Calculated properties

Task: estimate the PBE result for the (010) surface of HfZrH4 (C2/m) (3.5 Å film).
Answer: work function 2.8 eV

Q: What does PBEsol give for the (100) surface of TeSe (C2) (11.1 Å film)?
A: The work function is 5.2 eV.

Q: What does rSCAN give for a (111)-oriented surface of Cu (copper) (Fm-3m) (film thickness 6.3 Å)?
A: The work function is 4.9 eV.
Measurements on it find a work function of 4.94 eV (fcc, single crystal, (111) face, photoemission).

Q: What does PBEsol give for the (010) surface of RuCuBC (Amm2) (7.0 Å film)?
A: The work function is 4.9 eV.

Task: estimate the LDA result for VSiC₂(11-20) (R3m) (film thickness 4.6 Å).
Answer: work function 4.9 eV

Task: estimate the PBEsol result for MoZr₃C₄(010) (C2/m) (film thickness 4.9 Å).
Answer: work function 3.6 eV

Q: What does PBEsol give for elemental silicon-II(001) (film thickness 9.8 Å)?
A: The work function is 4.3 eV.
As measured, Si (Fd-3m) has a work function of 4.85 eV (single crystal, (001) face, 2x1 reconstructed clean surface).

Task: estimate the PBE result for B20 rhodium monogermanide(001) (film thickness 9.7 Å).
Answer: work function 4.5 eV

Task: estimate the PBE result for α-diplatinum silicide(100) (film thickness 3.9 Å).
Answer: work function 5.3 eV
Experiment gives Pt2Si (I4/mmm) a work function of 5.6 eV.

Q: What does LDA give for Cu₄Au(10-11) (R-3m) (film thickness 4.6 Å)?
A: The work function is 5.0 eV.

Task: estimate the PBEsol result for a (111) film of Rh (about 11 Å thick, with Ir for the outermost Rh).
Answer: work function 5.6 eV

Q: What does PBE give for ordered RuP₀.₅Sb₀.₅(100) (Pmn2₁) (film thickness 6.3 Å)?
A: The work function is 4.8 eV.